DFT results

clean α-Al$_{2}$O$_{3}$(0001), surface Al atom (bonded to 3 O, and to O of the adsorbate; 0.2 Å above the adsorbate-free surface's top heavy atom; one of 3 alike) beside intact adsorbed dicobalt hexacarbonyl tert-butylacetylene, coverage 0.73 per nm² by HSE06 ΔSCF on r²SCAN+rVV10 geometries (remark: its lab check passed, but had no case like this; a bond of the surface opens) => XPS chemical shift of Al 2p3/2 from the substrate component 0.26 eV